{"compound": "SiH3CH3 adsorbed on Si-terminated CoSi2(111) precovered with 3.4 acac per nm²", "system": "1.49 nm² cell, acac: acetylacetonate", "method": "RPBE//rev-vdW-DF2", "remark": "the same calculation in rev-vdW-DF2 missed its lab check on clean surfaces; the surface itself rearranges; the layer has a lower arrangement that the search missed", "adsorption energy E_ads (negative = bound) [eV]": 0.23}
{"compound": "rutile SnO2", "space_group": "P42/mnm", "system": "Mn on Sn's site, charge 0, spin 3/2, about D2h symmetry, nucleus: O with 3 Sn at 2.06 to 2.08 Å, 4.62 Å from the atom with the most spin, mean of 2 alike", "method": "HSE06", "isotropic hyperfine interaction with the oxygen-17 nucleus [MHz]": 0.27, "A_dip(¹⁷O) (A∥ = A_iso + 2A_dip) [MHz]": 0.27, "quadrupolar coupling constant χ of oxygen-17 [MHz]": 6.84, "η": 0.22, "integrated spin magnetization in the atom's Voronoi volume [electrons]": -0.005, "Np↑ − Np↓ in the atom's PAW sphere [electrons]": -0.005}
{"compound": "monoclinic (P21/c) HfO2 with Mg on 6.25% of the cation sites and Nb on 12.5% of the cation sites", "system": "stress-free, one quasi-random Hf26Nb4Mg2O64 cell", "method": "r2SCAN+rVV10", "⟨ε^S⟩, static relative permittivity": 18.7, "ε_min^S (static, smallest principal value)": 15.3, "intermediate principal static dielectric constant at constant strain": 19.5, "largest principal static dielectric constant at fixed strain": 21.4}
{"compound": "OH-terminated α-cristobalite SiO2(101) with 4.9 single Si-OH groups per nm²", "system": "band of the bend of OH bonded to Si (mixed with the Si-O stretch of OH bonded to Si; motion of the slab's own bonds; one mode per cell) at the reacting site before the step O-H* + Si(nPr)Cl3 → O-SiCl3* + C3H8, 1.6 nm² surface cell", "method": "PBEsol", "remark": "not checked against measurements", "IR intensity per cell from the dynamic dipole normal to the surface [km/mol]": 11}
{"compound": "bare Ta(110) facet", "system": "reaction C5H5* → C5H4* + H* (ligand's decomposition on a metal; following CpH → C5H5* + H), 1.23 nm² supercell", "method": "RPBE//r2SCAN+rVV10", "activation barrier [eV]": 0.87, "barrier for the reverse reaction [eV]": 1.23}
{"compound": "SiHI2 adsorbed on Si-terminated NbSi2(10-12) precovered with 7.8 CH3 per nm²", "system": "1.53 nm² cell", "method": "optB88-vdW//rev-vdW-DF2", "remark": "the same calculation in rev-vdW-DF2 missed its lab check on clean surfaces; the surface itself rearranges; the layer rearranges into a higher form than its reference, and a lower one may exist; an adsorbate has partly split; an adsorbed state may be short-lived; may include a further rebuilding of the surface", "coverage-induced change in adsorption energy from the clean surface (positive if weaker) [eV]": 1.05}
{"compound": "β-Si3N4", "system": "carbon incorporated on the silicon sublattice neighboring hafnium incorporated on the silicon sublattice, lowest-energy configuration for each charge state", "method": "r2SCAN", "remark": "the supercell may bias an open shell's anisotropy; not checked against measurements", "strain derivative of the defect formation energy, dE_f/dε, for biaxial tension in the (001) plane, q = -1, EF at the VBM [meV/%]": -272, "strain sensitivity of the defect formation energy under [100] uniaxial tensile stress, signed minimum over orientations (q = -1, Fermi level at VBM) [meV/%]": -290, "strain coefficient of the formation energy (tension positive) for uniaxial loading along [100] with free lateral relaxation, most positive over orientations, charge -1, Fermi level at EV [meV/%]": 56}
{"compound": "sapphire (Al2O3)", "system": "germanium incorporated on the aluminum sublattice neighboring an aluminum vacancy, lowest-energy configuration for each charge state", "method": "DD-r2SCAN", "remark": "the spin is unsure; not checked against measurements", "ε(0/−) − Ev [eV]": 2.44, "linear pressure coefficient of ε(0/-1) − E_VBM [meV/GPa]": 0, "linear pressure coefficient of E_CBM − ε(0/-1) [meV/GPa]": 50}
{"compound": "reaction MoH2Cp2* → MoHCp2* + H* on Si-terminated tetragonal MoSi2(112) precovered with 3.6 N(CH3)2 per nm²", "system": "supercell area of 1.65 nm²", "method": "harmonic transition-state theory on r2SCAN+rVV10//rev-vdW-DF2", "remark": "the same calculation in rev-vdW-DF2 missed its lab check on clean surfaces' barriers; any barrier to entering the layer is left out; may be too fast, as any rise to the separated fragments isn't counted", "log10(sr) at 300 °C, with sr the reactive sticking coefficient without blocking by the layer": -5.7}
{"compound": "cubic Sc2O3", "space_group": "Ia-3", "system": "iridium incorporated on the scandium sublattice, 8a site, CN = 6 (O), d_avg = 2.12 Å", "method": "DD-RSH-CAM", "Ir–O nearest-neighbour bond length for charge 0 [angstrom]": 2.09, "distance of the Ir atom from the lattice site, charge 0 [angstrom]": 0.01, "Ir–O nearest-neighbour bond length for charge -1 [angstrom]": 2.13, "distance of the Ir atom from the lattice site, charge -1 [angstrom]": 0.00, "Ir–O nearest-neighbour bond length for charge -3 [angstrom]": 1.98, "distance of the Ir atom from the lattice site, charge -3 [angstrom]": 1.18}
{"compound": "OsSi", "space_group": "Pm-3m", "system": "suspended (110)-oriented film, 2.91 nm in thickness,, 14-layer slab at 300 K, current in the [1-10] direction", "method": "PBEsol on rescaled r2SCAN geometries", "remark": "not checked against measurements", "ballistic conductance per unit width [G₀/nm]": 15.7, "ballistic conductance per unit cross-sectional area [×10¹⁵ S/m²]": 0.419, "specific ballistic conductance (G/A) divided by its bulk value": 0.890, "conductivity ratio σ/σ_bulk assuming equal, constant relaxation times": 0.574}
{"compound": "amorphous Si52N56H16 (a model of Si-rich SiN:H at 13 at.% H concentration)", "system": "reaction Si-N + HCl → Si-Cl + H-N of one molecule with one Si-N bond, for the bond that gave the lowest TS in the search", "method": "r2SCAN+rVV10", "remark": "barely checked against measurements; the glass is a bond-switching model; probably about 0.2 eV too low, to judge by coupled cluster on molecules; the attacked bond doesn't fully break", "reaction barrier measured from the molecule's most stable state beside the bond [eV]": 0.15}
{"compound": "4H-SiC", "space_group": "P63mc", "system": "aluminum incorporated on the silicon sublattice neighboring oxygen incorporated on the carbon sublattice, 4H polytype, charge 0, spin 1/2, on the hexagonal site of C and the quasi-cubic site of Si, about C1 symmetry, nucleus: Al with 1 O at 1.94 Å and 3 C at 1.95 to 1.97 Å, part of the defect, 3.31 Å from the atom with the most spin", "method": "r2SCAN on HSE06 geometries", "remark": "the isotropic part lacks core polarization", "a_iso(²⁷Al) [MHz]": 3.03, "²⁷Al dipolar hyperfine coupling b (A∥ = a_iso + 2b) [MHz]": 1.56}
{"compound": "monoclinic HfO2", "space_group": "P21/c", "system": "Nb on Hf's site next to Y on Hf's site, charge -1, spin 1/2, about C1 symmetry, nucleus: Hf with 7 O at 2.04 to 2.24 Å, 3.4 Å from the atom with the most spin", "method": "PBEsol on HSE06 geometries", "integrated spin magnetization in the atom's Voronoi volume [electrons]": 0.010}
{"compound": "ZnO", "space_group": "P63mc", "system": "wurtzite, equibiaxial tensile strain in the (11-20) plane, out-of-plane stress relaxed", "method": "r2SCAN", "remark": "not checked against measurements", "theoretical strength σth under biaxial loading (first maximum of true stress vs. strain) [GPa]": 25.0, "biaxial ε_eng at σ_peak [%]": 13.5, "ideal biaxial strength normalised to the biaxial modulus (σ_max/M)": 0.132}
{"compound": "tetragonal (P42/nmc) ZrO2 with Gd on 12.5% of the cation sites and F on 6.25% of the anion sites", "system": "stress-free, one quasi-random Zr28Gd4O60F4 cell", "method": "PBEsol", "remark": "the same calculation in r2SCAN+rVV10 missed its lab check", "relative energy with respect to the ferroelectric Pca2_1 phase [meV per formula unit]": 8.9}